Cu4InAu3Sn4 [P4mm], Cd substituting for Au (site 3 of 3), 1 in 6 by PBE+D3(BJ) → density of states within about 0.4 eV of the Fermi level 0.340 states/eV per atom
AsPTa [No. 12] by DFT (PBEsol) → density of states within about 0.4 eV of the Fermi level 0.138 states/eV per atom
A15 Nb3Pb [Pm-3n] by r2SCAN meta-GGA (remark: doubtful) → density of states within about 0.4 eV of the Fermi level 0.961 states/eV per atom
NW [No. 186] by r2SCAN meta-GGA → density of states within about 0.4 eV of the Fermi level 0.656 states/eV per atom
rock salt AsGa by DFT-LDA (remark: doubtful) → density of states within about 0.4 eV of the Fermi level 0.482 states/eV per atom
AsLiMn [No. 129], neutral C interstitial defect, supercell size: 24 atoms by r2SCAN meta-GGA → density of states within about 0.4 eV of the Fermi level 0.077 states/eV per atom, net spin moment of the cell 0.000 μB, largest spin moment on one atom 3.778 μB
C$_{2}$TaV [No. 123], neutral N interstitial defect, supercell size: 32 atoms by r2SCAN+D3(BJ)+SOC → density of states within about 0.4 eV of the Fermi level 0.416 states/eV per atom
Co$_{2}$PdPtSi$_{2}$ [No. 115] by DFT (PBE) → density of states within about 0.4 eV of the Fermi level 0.525 states/eV per atom, shear modulus (Hill average) 70.60 GPa, Young's modulus (Hill average) 188.2 GPa, elastic constant C11 280.7 GPa, elastic constant C12 176.6 GPa, elastic constant C13 112.1 GPa
WIrO4 [I41md] by DFT (PBE) (remark: doubtful) → density of states within about 0.4 eV of the Fermi level 0.488 states/eV per atom
N$_{2}$TaW [No. 25] by DFT (PBE) → density of states within about 0.4 eV of the Fermi level 0.397 states/eV per atom
AsFeSi [No. 216] by revTPSS (remark: doubtful) → density of states within about 0.4 eV of the Fermi level 0.632 states/eV per atom
N$_{4}$Nb$_{3}$V [No. 187], C dopant on a N site (next to 6 Nb), C doping level: 25% by r2SCAN meta-GGA → density of states within about 0.4 eV of the Fermi level 0.341 states/eV per atom
C$_{5}$Mo$_{3}$NNb$_{3}$ [No. 157] by DFT-LDA (remark: doubtful: the result may owe much to the strain of another method's geometry) → density of states within about 0.4 eV of the Fermi level 0.484 states/eV per atom
eta2-AlCu, neutral Al vacancy (next to 6 Al and 6 Cu), supercell size: 30 atoms by DFT (PBE) → density of states within about 0.4 eV of the Fermi level 0.244 states/eV per atom
CsLaSi4 [C2221] by RPBE+D3+SOC → density of states within about 0.4 eV of the Fermi level 0.301 states/eV per atom
TaSiC2 [P3m1], As substituting for C (site 5 of 6), 1 in 18 by DFT (PBE) → density of states within about 0.4 eV of the Fermi level 0.322 states/eV per atom
B$_{6}$C$_{6}$LaY [No. 160] by DFT-LDA → density of states within about 0.4 eV of the Fermi level 0.201 states/eV per atom
CGe$_{3}$Si$_{4}$ [No. 215], Al dopant on a Si site, Al doping level: 25% by rSCAN → density of states within about 0.4 eV of the Fermi level 0.248 states/eV per atom
Fe$_{2}$Ni$_{3}$Pt$_{3}$ [No. 99] by DFT (PBE) → density of states within about 0.4 eV of the Fermi level 0.949 states/eV per atom, spin polarisation near the Fermi level -50.12 %, largest spin moment on one atom 3.067 μB
A15 IrNb$_{3}$ by BLYP → density of states within about 0.4 eV of the Fermi level 0.808 states/eV per atom
Bi$_{3}$La$_{5}$ [No. 193], neutral B interstitial defect, supercell size: 32 atoms by DFT (PBEsol) → density of states within about 0.4 eV of the Fermi level 0.931 states/eV per atom
GeSiTi$_{2}$ [No. 10] by r2SCAN meta-GGA → density of states within about 0.4 eV of the Fermi level 0.566 states/eV per atom
tetrataenite (FeNi), Pt dopant on a Fe site, site fraction 1/16 by vdW-DF-cx → density of states within about 0.4 eV of the Fermi level 0.833 states/eV per atom, spin polarisation near the Fermi level -31.92 %, net spin moment of the cell 49.01 μB, largest spin moment on one atom 2.611 μB
HfPt$_{2}$S$_{3}$Se$_{2}$Te [No. 8] by optB88-vdW (remark: doubtful) → density of states within about 0.4 eV of the Fermi level 0.183 states/eV per atom
AlCu$_{3}$ [No. 123], Cd dopant on an Al site, site fraction 1/8 by DFT (PBE) → density of states within about 0.4 eV of the Fermi level 0.296 states/eV per atom
C$_{2}$NbTa [No. 156] by r2SCAN meta-GGA → density of states within about 0.4 eV of the Fermi level 0.708 states/eV per atom
ZrTiTe4, Nb substituting for Zr in a sheet, 16.7% Nb by DFT (PBE) → density of states within about 0.4 eV of the Fermi level 0.476 states/eV per atom
Ag11CuSn4 [Fmm2], neutral Sn vacancy (site 1 of 2), 32-atom cell by optB86b-vdW → density of states within about 0.4 eV of the Fermi level 0.278 states/eV per atom
Ge$_{2}$InSbTe$_{5}$ [No. 156] by optB88-vdW → density of states within about 0.4 eV of the Fermi level 0.312 states/eV per atom
ThCr2Si2-type BaPd2As2 [I4/mmm], Y substituting for Ba, 1 in 5 by r2SCAN+rVV10 → density of states within about 0.4 eV of the Fermi level 0.412 states/eV per atom
Hf$_{2}$N$_{6}$Ta$_{3}$Zr [No. 156], Nb dopant on a Ta site (site 3 of 3), Nb doping level: 16.7% by DFT (PBEsol) → density of states within about 0.4 eV of the Fermi level 0.302 states/eV per atom
MoNiSi [No. 216] by revPBE → density of states within about 0.4 eV of the Fermi level 1.075 states/eV per atom, spin polarisation near the Fermi level 13.09 %, largest spin moment on one atom 0.874 μB